DFT results

- low-density a-InGaZnO₄ model with ρ = 5.53 g·cm⁻³, O atom (bonded to 2 In, 1 Ga and 1 Zn; 2.79 Å from the defect) at two interstitial H from a split H2 (charge 0; as one H on metal and a hydroxyl; the metals nearest to either H are Zn at 1.6 Å, Ga at 2.4 Å, Zn at 2.5 Å, Ga at 2.6 Å and Zn at 2.7 Å): HSE06 on r2SCAN geometries (remark: such values missed their lab check; a learned potential made the glass) ¹⁷O C_Q 1.86 MHz
- hydrogen interstitial (H_i) in the vicinity of the monolayer MoS₂/a-HfO₂ interface, 0.4 Å inside 1L MoS₂ from interface #2, 1 O neighbours at charge +1, 1 S neighbours at charge -1: r2SCAN+rVV10 (remark: one site in one model; a metastable level in HSE06; the same calculation in HSE06 missed its lab check) ε(0/-1) − E_VBM (monolayer MoS₂) 1.45 eV
- CHNH on the Al-terminated (110) surface of D0₂₃ ZrAl₃: rev-vdW-DF2 (remark: this method missed its lab check) formation energy relative to CH₄(g), NH₃(g) and H₂(g) 0.92 eV
- clean Cu₂O(111), etch step COF2(g) → COF (on 1 Cu and 1 O) + F (on 2 Cu), with the surface's Cu-Cu formed, and Cu-Cu, Cu-Cu, Cu-O and Cu-O parted (COF2 breaking its C-F bond), cell area 1.24 nm²: r2SCAN+rVV10 (remark: the reference surface relaxed to a lower form; the surface is metastable, as it has a lower form) reaction ZPE change, ΔZPE_rxn (product minus separated reactants) 0.02 eV